Calculated properties

Calculations on Mo₂NaO₁₃P₃ in P1̄ with r2SCAN+U yield an electron effective mass at 2° from the a axis of 11 m_e.
With r2SCAN+U+rVV10, we obtain for Cd₃Cl₈V in R3̄m a me* in the ab plane of 0.40 m_e and an effective mass of electrons along the crystallographic c axis of 0.48 m_e.
Calculations on Bi₄Ni₄Ti₃ in I4̄2m with DFT (r2SCAN) yield a me* in the ab plane of 1.7 m_e and an effective mass of electrons along the crystallographic c axis of 0.63 m_e.
Calculations on CrO₆SmTe in P3̄1c with r2SCAN+U yield a me* in the ab plane of 0.88 m_e and an effective mass of electrons along the crystallographic c axis of 1.1 m_e.
With DFT (r2SCAN), we obtain for Cl₆InLiMg in P3̄1c a me* in the ab plane of 0.92 m_e and an effective mass of electrons along the crystallographic c axis of 1.1 m_e.
Calculations on ScCrN2 in R-3m with DFT (r2SCAN) yield a me* in the ab plane of 2.5 m_e and an effective mass of electrons along the crystallographic c axis of 1.8 m_e.
With r2SCAN+U, we obtain for Ag2NiGaF8 in P2/m an effective mass of electrons in the [101] direction of 4.4 m_e and an effective electron mass in the b direction of 5.1 m_e.
With r2SCAN+rVV10, we obtain for Cl₆INb₃Te in P3m1 a me* in the ab plane of 7.8 m_e and an effective mass of electrons along the crystallographic c axis of 1.4 m_e.
With r2SCAN+rVV10, we obtain for Cl₆HgIrTl in P312 a me* in the ab plane of 0.82 m_e and an effective mass of electrons along the crystallographic c axis of 0.67 m_e.
With r2SCAN+U+rVV10, we obtain for TlCaCrCl6 in P-31c a me* in the ab plane of 6.1 m_e and an effective mass of electrons along the crystallographic c axis of 3.6 m_e.
Calculations on NiO₆PtY₂ in P2₁/c with r2SCAN+U yield a me*[100] of 1.9 m_e, an effective electron mass in the b direction of 2.0 m_e and an out-of-plane (⊥ ab) electron effective mass m* of 40 m_e.
With DFT (r2SCAN), we obtain for Ir₂La₅O₁₂ in C2/m a conduction-band effective mass along the bc-plane normal of 29 m_e and an effective electron mass in the b direction of 45 m_e.
Calculations on BiS₃Y in P2₁/m with r2SCAN+rVV10 yield an effective electron mass in the b direction of 0.39 m_e, an electron effective mass at 9° from the normal to the bc plane of 0.71 m_e and an effective electron mass at 9° to the c direction of 2.9 m_e.
Calculations on Ca₂H₇Rb₃ in I4/mmm with DFT (r2SCAN) yield a me* in the ab plane of 0.57 m_e and an effective mass of electrons along the crystallographic c axis of 21 m_e.
Calculations on Dy₃NOS₂ in C2/m with DFT (r2SCAN) yield an effective electron mass in the b direction of 0.43 m_e, an effective electron mass at 3° to the c direction of 2.3 m_e and an electron effective mass at 3° from the normal to the bc plane of 5.8 m_e.
Calculations on Br₄HPu in P1̄ with r2SCAN+rVV10 yield an effective electron mass at 16° to the b* axis of 3.9 m_e and an electron effective mass at 16° from the a axis of 21 m_e.
With r2SCAN+rVV10, we obtain for BeSeO₄·4H₂O in Cmce an effective electron mass in the b direction of 0.68 m_e, an effective mass of electrons along the crystallographic c axis of 0.69 m_e and a me*[100] of 0.71 m_e.
With r2SCAN+rVV10, we obtain for Cs₂HoLuS₄ in P3̄m1 a me* in the ab plane of 0.45 m_e and an effective mass of electrons along the crystallographic c axis of 0.55 m_e.
With r2SCAN+rVV10, we obtain for C8H9CoNO6 in P-1 an effective electron mass at 2° to the c direction of 35 m_e.
With DFT (r2SCAN), we obtain for Ba3In2(HPO3)6 in R-3 a me* in the ab plane of 1.3 m_e and an effective mass of electrons along the crystallographic c axis of 0.74 m_e.
Calculations on Cs3Sb2Br6Cl3 in P-3m1 with r2SCAN+rVV10 yield a me* in the ab plane of 0.40 m_e and an effective mass of electrons along the crystallographic c axis of 0.49 m_e.
With r2SCAN+rVV10, we obtain for CuInMnSe₃ in Cm an effective electron mass in the b direction of 0.15 m_e, an electron effective mass along a direction 20° from [101̄] of 0.16 m_e and an electron effective mass at 27° from the normal to the bc plane of 0.19 m_e.
Calculations on F₆NiPdRb in C2 with r2SCAN+U yield an electron effective mass along a direction 20° from [101] of 21 m_e and an effective electron mass in the b direction of 22 m_e.
With r2SCAN+rVV10, we obtain for CdFr₂S₂ in Ibam an effective mass of electrons along the crystallographic c axis of 0.23 m_e, a me*[100] of 0.25 m_e and an effective electron mass in the b direction of 0.28 m_e.
With r2SCAN+U, we obtain for F₇HfMnRb in Cmcm an effective mass of electrons along the crystallographic c axis of 0.54 m_e, an effective electron mass in the b direction of 0.59 m_e and a me*[100] of 0.59 m_e.
Calculations on orthorhombic perovskite lanthanum chromite with r2SCAN+U yield an effective electron mass in the b direction of 0.74 m_e, an effective mass of electrons along the crystallographic c axis of 1.3 m_e and a me*[100] of 1.4 m_e.
With DFT (r2SCAN), we obtain for zinc hexafluorogermanate (ZnGeF₆) in R3̄ a me* in the ab plane of 0.57 m_e and an effective mass of electrons along the crystallographic c axis of 0.50 m_e.
With r2SCAN+rVV10, we obtain for C₁₂H₁₀Cl₂HgN₄ in P1̄ an electron effective mass at 2° from the a axis of 2.8 m_e and an effective electron mass at 9° to the c direction of 5.4 m_e.
Calculations on lithium magnesium alanate (LiMgAl₃H₁₂) in P2₁/c with DFT (r2SCAN) yield a conduction-band effective mass along the bc-plane normal of 1.1 m_e, an effective mass of electrons along the crystallographic c axis of 1.7 m_e and an effective electron mass in the b direction of 2.2 m_e.
Calculations on Ag3(PO4)2 in P1 with DFT (r2SCAN) yield an electron effective mass at 15° from the a axis of 1.4 m_e, an electron effective mass along a direction 10° from the reciprocal axis c* of 2.9 m_e and an electron effective mass at 10° from the b axis of 6.5 m_e.
Calculations on C₁₂H₁₄O₆ in C222₁ with r2SCAN+rVV10 yield an effective mass of electrons along the crystallographic c axis of 7.9 m_e, a me*[100] of 10 m_e and an effective electron mass in the b direction of 40 m_e.
Calculations on Cl₆K₂MnPb in C2/m with r2SCAN+U+rVV10 yield an effective electron mass at 7° to the c direction of 0.85 m_e, an effective electron mass in the b direction of 0.93 m_e and an electron effective mass at 7° from the normal to the bc plane of 3.9 m_e.